compound  space group  functional  remark  formation energy from the elements [eV per atom]
Cd₃Mg₃S₅Te  P3m1, #156  r2SCAN+SOC  -  -1.16
La3SbAs2  Immm  r²SCAN  -  -1.72
CuIr  R-3m, #166  RPA@r2SCAN  -  0.11
CNTaTi  Pmm2, #25  PET-OMat-S (machine-learned potential)  -  -0.76
Ge₂SnTa  Pmc2₁, #26  AM05  -  0.27
AlGe₃Pt₄  Pm, #6  HSE06  -  -0.76
V-phase AlSc₂Si₂  -  SG4  -  -0.81
Mg₂O₆ScW  C2/m, #12  PBEsol  -  -2.63
In₂LuN₆Sc₃  P3m1, #156  HSE06  -  -1.25
MoPtZn  P4mm, #99  LDA  -  -0.24
C₄NbSiTi₂  P3m1, #156  WC  -  -0.09
Ge₂Ru₂Y  I4/mmm, #139  HSE06  -  -0.82
F₆SrTh  R-3, #148  PET-MAD-S 1.6 (machine-learned potential)  -  -4.32
Ga3Al2N4P  Cm  SevenNet-l3i5 (machine-learned potential)  -  -0.67
SrC2N2Se2  C2/c  LDA  -  -0.37
FeTi₃  Immm, #71  vdW-DF2  -  -0.21
AuB₂Ir₂Sc  Cmmm, #65  optB86b-vdW  doubtful: it includes the strain energy of another functional's geometry  -0.31
CuS₃ScSn  Cmc2₁, #36  r²SCAN  -  -1.15
C₄Ca₃Co  C2/m, #12  HSE06  -  -0.01
MnPbSeTe  Pmn2₁, #31  LDA  not the ground state  -0.06
Mg₂S₃SeZn₂  P3m1, #156  LDA  -  -1.16
GaPSr  P4/nmm, #129  r2SCAN+rVV10  -  -0.81
Si₂Ta₂TiZr  I4mm, #107  r2SCAN+SOC  -  -0.65
As₂BaCaSr  Cmc2₁, #36  r²SCAN  -  -1.38
Al₃Cu₃Hf₃IrNi₂  Imm2, #44  MACE-MPA-0 (machine-learned potential)  -  -0.55
titanium monotelluride  P-6m2, #187  MACE-MPA-0 (machine-learned potential)  -  -0.60
AsB₃O₆  C2, #5  LDA  -  -2.37
Ba₂O₅RbTa  Immm, #71  r2SCAN+D3(BJ)-ATM  doubtful: it includes the strain energy of another functional's geometry  -2.96
AlBi₂O₆Ru  R-3, #148  r²SCAN  -  -1.63
Ag₂AuRbS₂  C2/m, #12  optB88-vdW  doubtful: it relaxed to a cell whose proportions differ from the given one's by over 8%  -0.52
Au₂GaMn  Fm-3m, #225  BLYP  doubtful: it includes the strain energy of another functional's geometry  -0.05
As₂Ge₂NbTi  P4mm, #99  SevenNet-0 (machine-learned potential)  -  -0.55